| formula | space group | system | theory | result |
|---|---|---|---|---|
| CoB | Pnma | (001) surface plane, 5.9 Å thick | PBE | mean distance to the nearest neighbour 1.889 Å; distance between the film's outermost nuclei 4.591 Å; shortest distance between two atoms 1.716 Å |
| TiW | P21/m | (100) surface plane, 10.9 Å thick | PBE | mean distance to the nearest neighbour 2.654 Å; distance between the film's outermost nuclei 9.978 Å; shortest distance between two atoms 2.581 Å |
| NbWSi4 | C2/m | (100) surface plane, 4.0 Å thick | PBE | mean distance to the nearest neighbour 2.533 Å; distance between the film's outermost nuclei 2.490 Å; shortest distance between two atoms 2.489 Å |
| ordered PbS0.5Se0.5 | R3m | (11-20) surface plane, 4.2 Å thick | LDA | mean distance to the nearest neighbour 2.707 Å; distance between the film's outermost nuclei 2.009 Å; shortest distance between two atoms 2.677 Å |
| orthorhombic ZnSb | Pbca | (010) surface, 7.8 Å film | PBE | mean distance to the nearest neighbour 2.659 Å; distance between the film's outermost nuclei 5.885 Å; shortest distance between two atoms 2.605 Å |
| tolbachite (CuCl2) | C2/m | ultrathin sheet, layer count 4 | r2SCAN+D3(BJ) | mean distance to the nearest neighbour 2.277 Å; height between the outermost atoms 19.97 Å; mean spacing of the layers 5.750 Å |
| NbVC | P3m1 | (11-20) surface plane, 7.5 Å thick | r2SCAN | mean distance to the nearest neighbour 2.021 Å; distance between the film's outermost nuclei 6.033 Å; shortest distance between two atoms 1.947 Å |
| CuPt-ordered GaP0.5As0.5 | - | (11-20) surface plane, 3.9 Å thick | PBEsol | mean distance to the nearest neighbour 2.322 Å; distance between the film's outermost nuclei 2.588 Å; shortest distance between two atoms 2.285 Å |
| ZrTiN2I2 | Pmm2 | ultrathin sheet, layer count 2 | PBE+D3(BJ) | mean distance to the nearest neighbour 2.338 Å; height between the outermost atoms 15.21 Å; mean spacing of the layers 9.146 Å |
| Ga2AlP3 | P3m1 | (11-20) surface plane, 5.8 Å thick | PBEsol | mean distance to the nearest neighbour 2.336 Å; distance between the film's outermost nuclei 4.266 Å; shortest distance between two atoms 2.316 Å |
| Ti2Mo2CN | I-4m2 | (100) surface plane, 4.2 Å thick | PBE | mean distance to the nearest neighbour 2.026 Å; distance between the film's outermost nuclei 2.781 Å; shortest distance between two atoms 2.007 Å |
| Mg2CdO3 | I4/mmm | (110) surface plane, 8.9 Å thick | PBEsol | mean distance to the nearest neighbour 2.126 Å; distance between the film's outermost nuclei 7.019 Å; shortest distance between two atoms 2.066 Å |
| HfZr | - | (11-20) film, about 10 Å thick, with Al for the outermost Hf | PBE | mean distance to the nearest neighbour 3.004 Å; height between the outermost atoms 7.708 Å; distance from a replaced site to the nearest atom of the rest of the film 2.949 Å |
| PtS2 | P-3m1 | ultrathin sheet, layer count 4 | PBE+D3(BJ) | mean distance to the nearest neighbour 2.394 Å; height between the outermost atoms 16.61 Å; mean spacing of the layers 4.718 Å |
| rock-salt NaCl | Fm-3m | (110) surface, 7.9 Å film | PBEsol | mean distance to the nearest neighbour 2.707 Å; distance between the film's outermost nuclei 5.997 Å; shortest distance between two atoms 2.688 Å |
| Ta2O5 | - | (010) surface slab, approximately 13 Å thick, with S on the outermost O sites | PBEsol | mean distance to the nearest neighbour 2.043 Å; height between the outermost atoms 12.99 Å; distance from a replaced site to the nearest atom of the rest of the film 2.320 Å |
| CoAg | P4/nmm | (110) surface plane, 5.8 Å thick | PBEsol | mean distance to the nearest neighbour 2.477 Å; distance between the film's outermost nuclei 4.109 Å; shortest distance between two atoms 2.245 Å |
| AgCoO2 | R-3m | (11-20) surface, 4.3 Å film | PBEsol | mean distance to the nearest neighbour 1.879 Å; distance between the film's outermost nuclei 2.747 Å; shortest distance between two atoms 1.803 Å |
| LaRhSi3 | I4mm | (100) surface plane, 8.5 Å thick | PBEsol | mean distance to the nearest neighbour 2.514 Å; distance between the film's outermost nuclei 6.388 Å; shortest distance between two atoms 2.296 Å |
| Fe2CoNi | Cmcm | (001) surface plane, 4.0 Å thick | PBEsol | mean distance to the nearest neighbour 2.339 Å; distance between the film's outermost nuclei 2.155 Å; shortest distance between two atoms 2.329 Å |
| CaIn2P2 | P63/mmc | (11-20) surface plane, 4.0 Å thick | PBEsol | mean distance to the nearest neighbour 2.543 Å; distance between the film's outermost nuclei 2.211 Å; shortest distance between two atoms 2.485 Å |
| ordered Sc0.5In0.5N | Pmmn | (010) surface plane, 9.0 Å thick | LDA | mean distance to the nearest neighbour 2.212 Å; distance between the film's outermost nuclei 6.840 Å; shortest distance between two atoms 2.141 Å |
| PdNiGe2 | Pmn21 | (100) surface plane, 5.3 Å thick | r2SCAN | mean distance to the nearest neighbour 2.358 Å; distance between the film's outermost nuclei 3.535 Å; shortest distance between two atoms 2.302 Å |
| Sn3S2Se4 | C2/m | sheet, 2 layers | r2SCAN+D3(BJ) | mean distance to the nearest neighbour 2.633 Å; height between the outermost atoms 9.362 Å; mean spacing of the layers 6.182 Å |